Calculated properties

We ran PBEsol on the band of the rock of CH2 bonded to C and N (mixed with the rock of CH3 bonded to C; the lower in wavenumber of 2 such; 3 modes per cell) at the reacting site after the step O-H* + Hf(NEtMe)4 → O-Hf(NEtMe)3* + HNEtMe on (OH + H)/Si(100)-(2×1) with one pair on every dimer and all pairs oriented alike along the row (1.2 nm² cell) (remark: the product may have lower forms) and found that its intensity-weighted ⟨ν̃_harm⟩ is 765 1/cm.
We ran PBEsol on the band of the bend of OH bonded to Si (mixed with the bend of NH bonded to two Si; motion of the slab's own bonds; 9 modes per cell) on β-Si3N4(0001) with 6.0 OH and 6.0 NH per nm² (1.5 nm² cell) (remark: such values missed their lab check in r2SCAN+rVV10) and found that its intensity-weighted ⟨ν̃_harm⟩ is 1047 1/cm.
When the band of the O-H stretch of weakly hydrogen-bonded OH bonded to Si (one mode per cell) at the reacting site before the step O-H* + Hf(NEtMe)4 → O-Hf(NEtMe)3* + HNEtMe on hydroxylated (101) face of α-cristobalite SiO2 with 4.9 OH nm⁻² present as single silanols (1.6 nm² cell) is calculated with PBEsol (remark: such values missed their lab check in r2SCAN+rVV10), the ν̃_harm is 3493 1/cm.
We ran RPBE at r2SCAN's lattice on a Si atom occupying a Hf lattice site complexed with a Zr atom occupying a Hf lattice site (Si_Hf–Zr_Hf) in monoclinic HfO2 (charge 0, C1 symmetry, local vibrational mode: the highest of 2, mainly a stretch of O-Si) (remark: its lab check passed, but had no case like this; the structure may be metastable in r2SCAN) and found that its ν_harm is 915 1/cm.
We ran PBEsol on the band of the bend of SiH bonded to three C (8 modes per cell) at the reacting site before the step Si-H* + SiMe3(NMe2) → Si-SiMe3* + HNMe2 on H-terminated 4H-SiC(0001) (one H per surface Si atom) (1.0 nm² cell) and found that its intensity-weighted ⟨ν̃_harm⟩ is 736 1/cm.
We ran PBEsol on the band of the O-H stretch of weakly hydrogen-bonded OH bonded to two Al (2 modes per cell) at the reacting site after the step O-H* + SiMe3(NMe2) → O-SiMe3* + HNMe2 on surface-hydroxylated α-Al2O3(0001) with bridge-bonded OH at an areal density of 15.3 nm⁻² (1.4 nm² cell) (remark: such values missed their lab check in r2SCAN+rVV10; the product may have lower forms) and found that its intensity-weighted ⟨ν̃_harm⟩ is 3716 1/cm.
We ran r2SCAN+rVV10 on a loss peak (mostly the O-H stretch of OH bonded to three Mg) in the infrared difference spectrum (after less before, reacting groups only, field normal to the surface, 20 cm-1 line width) of the step O-H* + MoO2Cl2 → O-MoO2Cl* + HCl on hydroxylated MgO(111), with 13.1 bridging OH per nm² (0.9 nm² cell) (remark: such values missed their lab check in r2SCAN+rVV10; the product may have lower forms) and found that its ν̃_harm is 3903 1/cm.
When an Al atom occupying a Ga lattice site complexed with an O interstitial (Al_Ga–O_i) in InGaZnO4 [P2/m] (Ga and Zn ordered in rows, charge 0, Cs symmetry, local vibrational mode: the 2nd highest of 2, shared by the defect's O and Al) is calculated with r2SCAN (remark: its lab check passed, but had no case like this; may lie within the host's longitudinal optical band), the ν_harm is 705 1/cm.
We ran ωB97X-D3(BJ) on gaseous GaFBr⁻ (singlet, anion of: bromofluorogallium) and found that its harmonic frequency 1 of 3 (lowest to highest) is 126 1/cm, its harmonic frequency 2 of 3 (lowest to highest) is 188 1/cm and its harmonic frequency 3 of 3 (lowest to highest) is 511 1/cm.